Ga8P5N3 (I4/mmm) was studied in MACE-MPA-0 (machine-learned potential) (remark: doubtful: the cell and its end members may not have kept one structure), where its energy relative to the composition-weighted average of GaN and GaP in their Fm-3m forms equals 228.8 meV per atom.
Within LDA, a (11-20)-oriented surface of ferroelectric LiTaO$_3$ (10.2 Å film) is found to have a computed minimum direct energy gap of 3.429 eV. Experimentally, bulk LiTaO3 (R3c) has a smallest direct gap of 4.9 eV (298 K).
Within rigid-ion Morse (force field), the (001) surface of SnGeO4 (P-421m) (18.3 Å film) is found to have a surface energy per unit area of 2.83 J/m2.
Within HSE06, a (10-10)-oriented surface of wurtzite InSb (P6$_3$mc) (8.0 Å film) is found to have an E$_{vac}$ − E$_{VBM}$ of 4.96 eV. As measured, InSb (F-43m) has an ionisation energy of 4.8 eV (sum of gap and electron affinity).
Within r2SCAN, a (11-20)-oriented surface of MgHg$_2$S$_3$ (P3m1) (8.2 Å film) is found to have a computed band gap of 1.68 eV.
AuAlGa4In2Sb8 (#8) was studied in PBE, where its computed band gap equals 0.00 eV.
Within PBEsol, In$_2$Hf$_2$O$_7$ (C2/m) is found to have a shortest interatomic contact of 1.905 angstrom.
MoVS$_3$Te (Pm) was studied in r2SCAN, where its maximum site-projected spin moment equals 0.727 Bohr magnetons.